Relaxed structures from a DFT study of interstitial O near the interface of SiO2 on 4H-SiC(1-100)

They can include metastable forms and reference structures, such as a clean host or a free molecule. Learned potentials proposed many of the starting structures, and made any amorphous part.

A periodic cell (C80H4O70Si112, charge -2), relaxed in r2SCAN:
266
Lattice="12.3112 0 0 0 10.0772 0 -0.1149 0.7693 25.09" pbc="T T T"
Si 7.627 5.177 0.195
Si 4.533 5.297 0.168
C 7.763 7.082 0.202
C 1.517 7.185 0.236
C 4.607 7.191 0.173
H 3.048 9.964 0.194
Si 1.506 5.32 0.303
Si 10.767 5.156 0.356
C 10.752 7.047 0.369
Si 6.143 7.785 1.021
Si 0 2.648 1.145
Si 6.108 2.687 1.125
Si 3.036 2.779 1.122
C 6.09 4.576 1.063
C 9.165 4.558 1.143
Si 0.012 7.773 1.136
Si 3.069 7.766 1.114
Si 9.199 2.717 1.247
C 0.004 4.539 1.175
C 3.046 4.666 1.193
Si 9.224 7.773 1.188
C 12.248 9.649 1.21
C 6.185 9.663 1.176
C 9.209 9.67 1.199
C 3.059 9.636 1.251
Si 1.514 0.195 2.04
Si 4.608 0.204 2.019
C 1.536 2.09 2.044
C 4.567 2.105 2.013
Si 7.673 0.195 2.091
Si 10.745 0.193 2.097
C 7.647 2.094 2.082
C 10.758 2.09 2.086
Si -0.014 5.21 2.935
Si 6.122 5.225 2.867
Si 9.192 5.226 2.916
Si 3.057 5.257 2.938
C 3.064 7.138 2.937
C 6.162 7.123 2.86
C 12.294 7.109 2.936
C 9.217 7.12 2.952
Si 1.523 2.712 3.81
Si 4.584 2.714 3.79
Si 7.662 2.713 3.828
Si 10.756 2.711 3.834
C 1.521 4.6 3.848
C 4.598 4.604 3.813
C 7.657 4.602 3.812
C 10.74 4.6 3.824
Si 1.524 7.749 3.812
Si 7.67 7.743 3.804
Si 10.764 7.739 3.823
Si 4.614 7.755 3.775
C 1.508 9.639 3.838
C 4.612 9.645 3.821
C 7.681 9.631 3.86
C 10.748 9.628 3.867
Si -0.019 0.188 4.722
Si 3.06 0.186 4.693
Si 6.135 0.191 4.708
Si 9.215 0.187 4.732
C -0.019 2.087 4.723
C 3.055 2.085 4.706
C 6.124 2.086 4.702
C 9.212 2.086 4.728
Si 1.514 5.232 5.609
Si 4.599 5.233 5.577
Si 7.668 5.233 5.582
Si 10.748 5.232 5.592
C 1.518 7.125 5.616
C 4.609 7.128 5.583
C 7.678 7.124 5.598
C 10.756 7.123 5.614
Si -0.026 2.712 6.483
Si 3.052 2.709 6.466
Si 6.133 2.709 6.457
Si 9.218 2.711 6.49
C 3.061 4.6 6.501
C 6.13 4.597 6.473
C 9.214 4.601 6.49
C 12.277 4.601 6.506
Si -0.022 7.747 6.499
Si 3.067 7.746 6.477
Si 6.143 7.75 6.471
Si 9.217 7.749 6.487
C -0.023 9.635 6.51
C 3.056 9.635 6.488
C 6.142 9.637 6.493
C 9.222 9.637 6.514
C 4.597 2.083 7.335
C 1.506 2.085 7.367
C 7.673 2.085 7.363
C 10.759 2.093 7.406
Si 1.516 10.266 7.374
Si 4.598 10.263 7.354
Si 7.68 10.268 7.373
Si 10.759 10.271 7.397
Si 6.131 5.229 8.233
Si 3.062 5.227 8.279
Si 9.217 5.233 8.262
Si 12.27 5.231 8.28
C -0.03 7.124 8.297
C 3.07 7.122 8.278
C 6.154 7.121 8.253
C 9.22 7.127 8.276
Si 1.496 2.702 9.128
Si 4.601 2.709 9.081
Si 7.672 2.712 9.123
C 7.664 4.6 9.106
Si 4.63 7.736 9.143
C 4.604 9.62 9.131
Si 10.759 2.718 9.187
C 1.497 4.593 9.158
C 4.617 4.598 9.175
C 10.736 4.61 9.219
Si 1.522 7.747 9.155
Si 7.684 7.752 9.154
Si 10.739 7.753 9.186
C 1.51 9.634 9.164
C 7.689 9.638 9.155
C 10.764 9.642 9.185
C 3.061 2.052 9.922
C 6.117 2.074 9.968
C 9.204 2.083 10.03
Si 3.068 10.231 10.011
Si 6.136 10.267 9.999
C -0.007 2.103 10.117
Si -0.016 10.275 10.087
Si 9.225 10.277 10.051
Si 7.656 5.238 10.848
Si 1.491 5.24 10.921
C 1.526 7.131 10.94
C 4.673 7.118 10.936
C 7.689 7.137 10.945
Si 4.656 5.224 10.982
Si 10.727 5.262 11.021
C 10.72 7.155 11.002
Si 3.045 2.705 11.615
Si 6.075 2.679 11.717
Si 9.218 2.689 11.798
C 3.042 4.592 11.751
C 9.13 4.565 11.781
Si 3.118 7.702 11.778
Si -0.021 7.768 11.816
Si 6.182 7.804 11.837
C 3.081 9.573 11.802
C 6.145 9.679 11.771
C 9.229 9.697 11.846
Si -0.008 2.759 11.93
C 6.216 4.552 11.865
C -0.038 4.655 11.937
Si 9.184 7.82 11.881
C -0.012 9.631 11.889
C 4.523 2.094 12.6
C 7.612 2.118 12.636
C 1.619 2.057 12.651
C 10.742 2.091 12.724
Si 1.574 10.23 12.691
Si 4.599 10.28 12.659
Si 7.657 10.329 12.679
Si 10.77 10.294 12.8
O 8.708 4.944 13.156
O 3.292 6.928 13.232
O 12.248 7.11 13.321
Si 7.164 4.448 13.526
Si 2.997 5.339 13.455
O 6.392 7.497 13.468
O 8.983 7.564 13.515
Si 0.086 5.512 13.624
H 10.675 2.482 13.749
O 7.319 2.835 13.892
O 2.127 2.529 13.954
Si 3.771 2.779 14.133
H 4.633 9.826 14.065
O 1.57 5.253 14.201
O 1.72 9.745 14.228
O 7.618 9.721 14.196
O 4.011 4.407 14.33
Si 7.665 8.09 14.346
O 10.828 9.829 14.372
O 11.388 5.097 14.812
O 6.661 5.12 14.868
O 4.202 2.084 15.498
O 2.815 7.766 15.7
Si 1.771 9.014 15.667
O 7.663 7.807 15.935
Si 11.196 9.409 15.903
O 0.248 8.522 15.959
O 11.032 3.089 16.441
Si 11.336 4.679 16.378
Si 6.113 5.172 16.387
O 5.089 6.428 16.419
O 9.964 8.663 16.601
O 11.525 0.616 16.804
Si 4 7.544 16.804
O 2.291 10.105 16.756
Si 4.192 2.845 16.932
O 5.479 3.797 16.958
O 2.949 3.863 17.103
O 0.449 4.931 17.143
O 10.116 5.439 17.093
O 4.639 9.044 17.063
O 7.42 5.276 17.279
Si 8.513 8.352 17.253
Si 11.7 2.037 17.482
O 0.939 2.428 17.719
Si 3.603 10.145 17.733
O 4.18 1.575 17.941
Si 1.531 3.934 17.866
O 7.777 9.644 17.942
Si 8.798 5.527 18.037
O 3.242 7.104 18.157
O 8.684 7.14 18.349
O 11.021 2.165 18.927
O 8.885 4.351 19.16
O 3.211 9.575 19.188
O 1.805 4.343 19.393
Si 3.315 7.976 19.538
Si 8.001 10.184 19.508
O 9.576 9.779 19.608
O 7.878 1.778 19.782
O 4.814 7.708 20.061
Si 8.549 3.234 20.339
O 1.99 7.578 20.315
O 11.632 8.11 20.296
O 6.98 9.283 20.424
Si 11.281 2.149 20.539
Si 10.664 9.347 20.738
Si 1.202 4.348 20.909
O 0.198 3.077 21.004
O 11.537 10.698 20.996
O 9.901 2.774 21.104
O 0.371 5.73 21.089
Si 0.581 7.354 21.074
Si 6.053 8.044 21.065
O 6.912 6.655 21.219
O 7.776 4.174 21.441
O 9.65 8.988 21.934
O 2.442 4.134 21.954
Si 7.783 5.655 22.163
O 9.223 6.437 22.323
O 0.572 8.021 22.504
O 5.413 8.337 22.469
O 2.992 7.743 23.026
Si 9.351 7.901 23.062
Si 2.762 4.497 23.51
Si 1.67 8.762 23.524
Si 4.213 8.866 23.497
O 2.896 9.914 23.571
O 0.579 10.154 23.647
O 7.326 5.467 23.72
O 5.171 10.353 23.669
O 4.16 5.305 23.802
O 7.702 0.929 23.869
O 10.477 0.903 23.897
O 1.457 5.378 23.926
O 7.97 8.236 23.889
H 10.685 5.494 24.04
O 10.619 8.11 24.039
Si 11.995 0.997 24.54
Si 6.194 1.075 24.528
Si 9.088 1.243 24.623
O 2.841 3.236 24.582
O -0.091 2.639 24.773
O 5.982 2.703 24.754
O 9.096 2.869 24.836

A periodic cell (C80H4O70Si112), relaxed in r2SCAN:
266
Lattice="12.3112 0 0 0 10.0772 0 -0.1149 0.7693 25.09" pbc="T T T"
C 4.606 7.188 0.142
Si 4.468 5.272 0.171
C 7.7 7.098 0.194
C 1.509 7.155 0.234
H 3.047 10.018 0.178
Si 1.512 5.266 0.335
Si 10.911 5.083 0.365
C 10.746 6.969 0.356
C 6.025 4.583 1.014
Si 6.133 2.694 1.112
Si 3.054 2.762 1.126
Si 3.066 7.753 1.127
Si 6.144 7.8 1.063
Si 0.034 2.606 1.185
C 9.429 4.4 1.212
C 0.092 4.497 1.228
C 3.042 4.655 1.2
Si 9.208 7.682 1.198
Si 12.291 7.72 1.173
C 3.065 9.617 1.202
C 9.212 9.588 1.189
C 12.264 9.59 1.197
C 6.175 9.668 1.158
Si 9.301 2.578 1.282
Si 4.61 0.205 2.024
C 1.572 2.052 2.049
C 4.589 2.099 1.999
Si 10.76 0.113 2.113
Si 1.523 0.164 2.052
Si 7.686 0.167 2.086
C 10.827 1.987 2.126
C 7.673 2.073 2.055
Si 6.124 5.218 2.845
C 6.159 7.115 2.848
Si 9.208 5.188 2.925
C -0.009 7.072 2.942
C 3.069 7.123 2.917
Si 0.007 5.172 2.973
Si 3.063 5.234 2.958
C 9.222 7.077 2.958
Si 1.542 2.683 3.831
Si 4.598 2.7 3.796
Si 7.675 2.689 3.821
C 4.611 4.59 3.8
C 7.654 4.578 3.783
C 10.755 4.556 3.825
Si 1.528 7.725 3.826
Si 4.616 7.741 3.785
Si 7.679 7.72 3.811
Si 10.765 7.697 3.844
C 1.52 9.611 3.831
C 4.613 9.63 3.804
C 7.685 9.608 3.845
Si 10.778 2.666 3.857
C 1.541 4.573 3.866
C 10.757 9.579 3.871
Si -0.01 0.158 4.733
Si 3.068 0.168 4.704
Si 6.143 0.173 4.708
Si 9.221 0.158 4.736
C 0.003 2.056 4.733
C 3.074 2.064 4.706
C 6.136 2.067 4.689
C 9.22 2.058 4.72
Si 1.526 5.207 5.631
Si 4.607 5.213 5.582
Si 7.67 5.21 5.577
Si 10.754 5.198 5.604
C 1.526 7.102 5.612
C 4.611 7.111 5.573
C 7.679 7.102 5.588
C 10.761 7.087 5.617
Si -0.014 2.688 6.498
Si 3.064 2.69 6.478
Si 6.142 2.69 6.46
Si 9.223 2.687 6.495
C -0.026 4.577 6.509
C 3.074 4.581 6.503
C 6.136 4.578 6.465
C 9.214 4.576 6.481
Si -0.017 7.722 6.508
Si 3.072 7.727 6.485
Si 6.147 7.731 6.474
Si 9.22 7.724 6.492
C -0.015 9.61 6.506
C 3.063 9.616 6.483
C 6.146 9.618 6.481
C 9.226 9.613 6.506
C 4.607 2.064 7.333
C 1.518 2.064 7.368
C 7.678 2.065 7.359
C 10.764 2.072 7.402
Si 1.522 10.247 7.38
Si 4.605 10.246 7.358
Si 7.684 10.248 7.375
Si 10.763 10.249 7.399
Si 6.135 5.212 8.236
C 6.155 7.104 8.246
Si -0.038 5.211 8.29
Si 3.069 5.21 8.288
Si 9.217 5.214 8.265
C -0.026 7.104 8.295
C 3.073 7.105 8.274
C 9.22 7.107 8.27
Si 1.502 2.686 9.136
Si 4.608 2.694 9.086
Si 7.675 2.696 9.128
C 7.666 4.583 9.104
Si 4.633 7.721 9.146
C 4.609 9.605 9.125
C 7.69 9.622 9.148
Si 10.762 2.701 9.191
C 1.503 4.577 9.156
C 4.622 4.583 9.174
C 10.736 4.593 9.216
Si 1.525 7.731 9.159
Si 7.685 7.736 9.155
Si 10.74 7.736 9.188
C 1.514 9.618 9.16
C 10.765 9.625 9.178
C 3.068 2.038 9.922
C 6.122 2.06 9.968
C 9.206 2.07 10.029
Si 3.073 10.217 10.012
Si 6.139 10.254 10
C -0.003 2.088 10.112
Si -0.015 10.26 10.083
Si 9.226 10.263 10.05
Si 1.494 5.227 10.923
Si 7.655 5.226 10.852
C 1.527 7.117 10.938
C 4.672 7.105 10.934
C 7.688 7.125 10.941
Si 4.657 5.212 10.988
Si 10.725 5.249 11.024
C 10.719 7.142 10.999
Si 3.048 2.693 11.618
Si 6.076 2.669 11.722
Si 9.217 2.68 11.802
C 3.043 4.581 11.751
C 9.128 4.556 11.785
Si 3.118 7.69 11.781
Si -0.022 7.756 11.814
Si 6.181 7.794 11.834
C 3.083 9.561 11.795
C 6.145 9.668 11.768
C 9.227 9.686 11.84
Si -0.006 2.749 11.93
C 6.214 4.543 11.866
C -0.037 4.643 11.931
Si 9.182 7.809 11.881
C -0.015 9.619 11.876
C 1.62 2.044 12.648
C 4.525 2.083 12.602
C 7.612 2.111 12.64
C 10.744 2.083 12.718
Si 1.571 10.218 12.674
Si 4.598 10.269 12.66
Si 7.656 10.323 12.677
Si 10.768 10.288 12.787
O 8.701 4.939 13.158
O 3.288 6.92 13.237
O 12.246 7.1 13.318
Si 7.157 4.444 13.536
Si 2.994 5.329 13.458
O 6.385 7.485 13.463
O 8.977 7.557 13.515
Si 0.084 5.5 13.618
H 10.676 2.469 13.745
O 7.315 2.829 13.895
O 2.129 2.508 13.954
Si 3.771 2.768 14.135
H 4.629 9.81 14.065
O 1.565 5.239 14.201
O 1.701 9.707 14.2
O 7.614 9.716 14.192
O 4.008 4.398 14.333
Si 7.655 8.086 14.337
O 10.824 9.831 14.359
O 11.374 5.078 14.793
O 6.645 5.117 14.88
O 4.202 2.089 15.511
O 2.78 7.768 15.733
Si 1.742 9.019 15.652
O 7.635 7.817 15.931
Si 11.176 9.431 15.893
O 0.223 8.54 15.974
Si 11.298 4.705 16.366
Si 6.086 5.188 16.394
O 5.055 6.443 16.449
O 10.963 3.124 16.483
O 9.938 8.696 16.589
O 2.263 10.155 16.696
O 11.486 0.643 16.798
Si 3.962 7.553 16.834
Si 4.168 2.865 16.934
O 5.45 3.822 16.983
O 2.911 3.872 17.094
O 0.411 4.953 17.137
O 10.086 5.507 17.052
O 4.586 9.056 17.122
Si 8.488 8.39 17.227
O 7.384 5.311 17.299
Si 11.646 2.055 17.489
O 0.884 2.447 17.735
Si 3.534 10.188 17.71
Si 1.49 3.948 17.842
O 7.761 9.696 17.915
O 4.135 1.601 17.955
Si 8.78 5.591 18.008
O 3.205 7.118 18.205
O 8.664 7.197 18.343
O 10.97 2.143 18.947
O 8.908 4.434 19.152
O 3.042 9.63 19.152
O 1.757 4.356 19.381
Si 7.969 10.286 19.448
Si 3.233 8.059 19.528
O 9.524 9.834 19.636
O 7.847 1.868 19.708
O 4.714 7.895 20.128
Si 8.501 3.315 20.288
O 2.001 7.614 20.438
O 11.627 8.183 20.367
O 6.911 9.455 20.404
Si 11.196 2.184 20.553
Si 10.595 9.394 20.761
Si 1.141 4.349 20.876
O 0.127 3.098 21.018
O 6.928 6.801 20.955
Si 6.053 8.172 20.973
O 11.442 0.668 21.087
O 9.819 2.836 21.108
O 0.322 5.746 21.069
Si 0.544 7.354 21.073
O 7.647 4.246 21.355
O 2.373 4.133 21.943
O 9.602 8.938 21.942
Si 7.594 5.75 22.004
O 9.054 6.4 22.402
O 5.516 8.349 22.489
O 0.605 7.895 22.581
Si 9.313 7.864 23.082
O 2.952 8.934 23.089
O 6.744 5.777 23.4
Si 2.689 4.484 23.49
Si 1.426 8.769 23.64
Si 4.492 8.915 23.588
O 0.809 10.289 23.695
O 4.985 10.481 23.732
O 4.006 5.434 23.751
O 10.527 0.787 23.895
O 7.67 0.912 23.863
O 1.404 5.381 23.929
O 7.993 8.352 23.936
O 10.628 8.03 24.021
H 10.838 5.404 24.056
Si 6.19 1.116 24.545
Si 12.008 1 24.574
Si 9.107 1.138 24.612
O 2.856 3.242 24.568
O 5.979 2.729 24.724
O -0.071 2.618 24.788
O 9.19 2.743 24.864
Si 7.149 6.068 24.953
O 8.534 5.275 25.07

A periodic cell (C80H4O70Si112, charge -2), relaxed in r2SCAN:
266
Lattice="12.3112 0 0 0 10.0772 0 -0.1149 0.7693 25.09" pbc="T T T"
Si 7.583 4.995 0.108
Si 4.519 5.275 0.207
C 7.77 7.012 0.211
C 1.506 7.172 0.247
C 4.609 7.173 0.158
H 3.053 10.025 0.176
Si 1.477 5.278 0.335
Si 10.762 5.14 0.389
C 10.768 7.024 0.369
Si 6.246 2.742 0.951
Si 9.032 2.764 1.036
Si 3.058 2.765 1.138
C 6 4.643 1.103
Si 6.192 7.725 1.055
Si 3.076 7.763 1.127
Si 12.276 2.623 1.172
C 0.006 4.521 1.192
C 9.218 4.608 1.192
C 3.021 4.665 1.195
Si 9.216 7.712 1.197
Si 12.291 7.76 1.182
C 3.065 9.628 1.201
C 6.185 9.604 1.164
C 9.216 9.602 1.195
C 12.256 9.629 1.209
Si 1.518 0.196 2.04
Si 4.627 0.228 2.002
C 1.538 2.081 2.038
C 4.595 2.114 1.985
Si 7.683 0.164 2.079
Si 10.728 0.209 2.092
C 7.642 2.02 2.082
C 10.733 2.086 2.074
Si 3.055 5.242 2.95
Si 6.106 5.215 2.868
Si 9.204 5.207 2.923
C 3.067 7.135 2.923
C 6.159 7.112 2.879
C 12.296 7.094 2.948
Si 12.289 5.188 2.954
C 9.223 7.103 2.973
Si 1.524 2.698 3.812
Si 4.595 2.703 3.758
Si 7.666 2.683 3.793
Si 10.745 2.694 3.804
C 4.588 4.597 3.823
C 7.652 4.58 3.802
C 10.746 4.586 3.846
Si 1.525 7.744 3.816
Si 7.677 7.728 3.812
Si 10.756 7.732 3.833
Si 4.621 7.755 3.777
C 1.515 9.63 3.829
C 4.608 9.641 3.803
C 1.521 4.592 3.855
C 7.682 9.606 3.856
C 10.752 9.618 3.861
Si -0.021 0.187 4.714
Si 3.065 0.186 4.687
Si 6.139 0.185 4.694
Si 9.214 0.179 4.723
C -0.019 2.08 4.721
C 3.06 2.079 4.702
C 6.125 2.076 4.693
C 9.211 2.073 4.724
Si 1.513 5.221 5.616
Si 4.594 5.221 5.579
Si 7.666 5.212 5.571
Si 10.748 5.218 5.598
C 1.52 7.118 5.614
C 4.604 7.121 5.581
C 7.676 7.106 5.601
C 10.757 7.112 5.621
Si 6.132 2.7 6.444
Si -0.027 2.704 6.478
Si 3.053 2.702 6.46
Si 9.216 2.701 6.479
C 3.059 4.594 6.508
C 6.126 4.587 6.473
C 9.211 4.59 6.492
C 12.278 4.594 6.515
Si -0.023 7.741 6.498
Si 3.067 7.741 6.476
Si 6.142 7.741 6.467
Si 9.214 7.738 6.485
C -0.021 9.628 6.503
C 3.056 9.63 6.483
C 6.14 9.628 6.484
C 9.22 9.627 6.509
C 4.597 2.076 7.333
Si 4.598 10.258 7.346
C 1.506 2.079 7.366
C 7.67 2.078 7.359
C 10.757 2.086 7.404
Si 1.515 10.262 7.367
Si 7.678 10.261 7.363
Si 10.757 10.264 7.388
Si 6.128 5.222 8.228
Si 3.059 5.222 8.28
Si 9.212 5.226 8.258
Si 12.268 5.225 8.282
C -0.031 7.118 8.298
C 3.066 7.117 8.278
C 6.149 7.115 8.252
C 9.216 7.119 8.277
Si 1.494 2.698 9.123
Si 4.6 2.704 9.075
Si 7.668 2.706 9.116
C 7.66 4.595 9.107
Si 4.627 7.732 9.139
Si 7.68 7.747 9.149
C 4.602 9.616 9.126
Si 10.755 2.713 9.181
C 1.495 4.588 9.162
C 4.614 4.594 9.176
C 10.731 4.605 9.22
Si 1.519 7.744 9.152
Si 10.735 7.748 9.182
C 1.507 9.63 9.16
C 7.685 9.633 9.15
C 10.76 9.637 9.18
C 3.059 2.048 9.92
C 6.114 2.071 9.967
C 9.2 2.081 10.029
Si 3.066 10.228 10.004
Si 6.133 10.264 9.992
Si 9.22 10.274 10.043
C -0.01 2.099 10.114
Si -0.02 10.272 10.077
Si 7.651 5.236 10.846
Si 1.487 5.237 10.919
C 1.522 7.128 10.941
C 4.667 7.115 10.937
C 7.684 7.135 10.946
Si 4.651 5.222 10.979
Si 10.72 5.26 11.019
C 10.715 7.152 11.003
Si 3.04 2.702 11.61
Si 6.072 2.679 11.712
Si 9.211 2.69 11.794
C 3.037 4.59 11.752
C 9.123 4.566 11.784
Si 3.113 7.699 11.777
Si -0.027 7.765 11.812
Si 6.176 7.804 11.833
C 3.077 9.571 11.797
C 6.14 9.678 11.768
C 9.223 9.696 11.842
Si -0.013 2.758 11.923
C 6.209 4.552 11.867
C -0.044 4.653 11.936
Si 9.178 7.819 11.879
C -0.019 9.629 11.881
C 1.614 2.054 12.647
C 4.519 2.093 12.598
C 7.606 2.121 12.637
C 10.737 2.092 12.718
Si 1.567 10.228 12.674
Si 4.593 10.279 12.653
Si 7.651 10.333 12.672
Si 10.763 10.297 12.786
O 8.698 4.947 13.161
O 3.282 6.929 13.238
O 12.244 7.11 13.322
Si 7.153 4.451 13.527
Si 2.989 5.337 13.452
O 6.383 7.501 13.47
O 8.975 7.57 13.519
Si 0.081 5.51 13.617
H 10.669 2.48 13.744
O 7.311 2.838 13.895
O 2.123 2.518 13.955
Si 3.765 2.778 14.126
H 4.624 9.826 14.061
O 1.563 5.249 14.203
O 1.702 9.728 14.21
O 7.611 9.731 14.193
O 4.002 4.407 14.333
Si 7.655 8.101 14.34
O 10.819 9.84 14.364
O 11.38 5.098 14.809
O 6.643 5.124 14.874
O 4.197 2.094 15.501
O 2.783 7.769 15.723
Si 1.745 9.021 15.653
O 7.641 7.832 15.937
Si 11.177 9.433 15.894
O 0.225 8.538 15.968
Si 11.312 4.703 16.376
Si 6.093 5.187 16.39
O 5.058 6.438 16.449
O 10.994 3.117 16.47
O 9.943 8.7 16.6
O 2.264 10.137 16.72
O 11.506 0.641 16.798
Si 3.965 7.552 16.826
Si 4.174 2.865 16.926
O 5.461 3.815 16.973
O 2.926 3.88 17.093
O 10.095 5.483 17.078
O 4.596 9.054 17.099
O 0.424 4.952 17.151
Si 8.493 8.385 17.245
O 7.396 5.307 17.289
Si 11.673 2.055 17.488
O 0.913 2.446 17.724
Si 3.552 10.178 17.717
O 4.143 1.597 17.943
Si 1.509 3.95 17.855
Si 8.782 5.568 18.03
O 7.767 9.68 17.95
O 3.2 7.125 18.191
O 8.672 7.18 18.345
O 11.004 2.157 18.942
O 8.892 4.398 19.157
O 3.101 9.618 19.167
O 1.794 4.353 19.387
Si 3.283 8.039 19.538
Si 7.993 10.252 19.5
O 9.561 9.822 19.63
O 7.869 1.836 19.766
O 4.788 7.84 20.059
Si 8.524 3.298 20.339
O 11.669 8.184 20.347
O 2.047 7.606 20.449
O 6.952 9.391 20.444
Si 11.244 2.182 20.553
Si 10.636 9.388 20.767
Si 1.185 4.358 20.895
O 0.174 3.099 21.006
O 6.973 6.728 20.997
Si 6.088 8.086 20.997
O 11.5 0.662 21.053
O 9.871 2.824 21.109
O 0.355 5.752 21.052
Si 0.579 7.361 21.082
O 7.722 4.234 21.417
O 9.637 8.964 21.941
O 2.412 4.16 21.953
Si 7.701 5.745 22.097
O 9.183 6.434 22.338
O 5.464 8.203 22.468
O 0.611 7.917 22.574
Si 9.349 7.885 23.093
O 2.957 8.889 23.089
Si 2.721 4.51 23.52
O 7.026 5.841 23.541
Si 4.5 8.827 23.597
Si 1.434 8.772 23.661
O 0.837 10.298 23.701
O 5.052 10.357 23.666
O 4.064 5.418 23.774
O 7.679 0.986 23.91
O 1.433 5.431 23.907
O 8.02 8.323 23.941
O 10.557 10.774 23.874
O 10.664 8.053 24.024
H 10.696 5.47 24.07
Si 12.014 1.004 24.575
Si 6.159 1.056 24.556
Si 9.154 1.132 24.616
O 2.815 3.257 24.573
O 5.643 2.567 24.729
O -0.055 2.619 24.771
O 9.477 2.691 24.822
O 7.537 4.027 25.033
